BiSb3Se6 in R3m, rhombohedral, (11-20)-oriented surface / r2SCAN+rVV10 / surface energy: 0.49 J/m²
Hf2Ta2C3 in C2/m, monoclinic, (201)-oriented surface / r2SCAN / surface energy: 2.59 J/m²
Cu2MgIn2S5 in Cm, monoclinic, (20-1)-oriented surface / r2SCAN / surface energy: 0.60 J/m²
Zr2Co3Ge4 in Cmce, orthorhombic, (001)-oriented surface / r2SCAN / surface energy: 1.70 J/m²
MnCo3B4 in Pm, monoclinic, (012)-oriented surface / r2SCAN / surface energy: 2.04 J/m²
Mg3HfPt4 in Pmma, (221) surface / r2SCAN / surface energy: 1.44 J/m²
MgBe2N2 in I4/mcm, tetragonal, (001)-oriented surface / r2SCAN+rVV10 (remark: perhaps lowered by a distortion) / surface energy: 2.02 J/m²
Sc5GeSe5 in C2/m, monoclinic, (101)-oriented surface / r2SCAN+rVV10 / surface energy: 0.77 J/m²
BaAg2SnS4 in I222, orthorhombic, (001)-oriented surface / r2SCAN+rVV10 / surface energy: 0.46 J/m²
Sc6AsS3 in P21/m, monoclinic, (100)-oriented surface / r2SCAN / surface energy: 1.10 J/m²
Ba4Hf3O10 in I4/mmm, tetragonal, (001)-oriented surface / r2SCAN / surface energy: 0.57 J/m²
double perovskite LiLa2SbO6, (100)-oriented surface / r2SCAN / surface energy: 1.05 J/m²
huntite-type erbium aluminium borate, (31-42)-oriented surface / r2SCAN / surface energy: 1.45 J/m²
PdTeI2 in P-1, triclinic, (111)-oriented surface / r2SCAN+rVV10 / surface energy: 0.25 J/m²
SrPd4Si2 in P42/mnm, tetragonal, (100)-oriented surface / r2SCAN / surface energy: 1.09 J/m²
Zr2Ge in I4/mcm, tetragonal, (211)-oriented surface / r2SCAN / surface energy: 1.94 J/m²
Ca5Al2Bi6 in Pbam, orthorhombic, (100)-oriented surface / r2SCAN / surface energy: 0.53 J/m²
NiPdSn4 in P4/mmm, tetragonal, (101)-oriented surface, no spin / r2SCAN / surface energy: 0.60 J/m²
Pb3O2Se in Cmcm, orthorhombic, (100)-oriented surface / r2SCAN / surface energy: 0.14 J/m²
HfAg3 in Pmmn, orthorhombic, (012)-oriented surface / r2SCAN / surface energy: 1.41 J/m²
Au4In3Sn in Pmm2, orthorhombic, (001)-oriented surface / r2SCAN+rVV10 / surface energy: 0.84 J/m²
Sr2GeSe4 in Ama2, orthorhombic, (010)-oriented surface / r2SCAN+rVV10 / surface energy: 0.56 J/m²
Mg2CdTe3 in Cc, monoclinic, (101)-oriented surface / r2SCAN / surface energy: 0.35 J/m²
ordered Mg0.2Hg0.8Te in I-4, tetragonal, (110)-oriented surface / r2SCAN / surface energy: 0.24 J/m²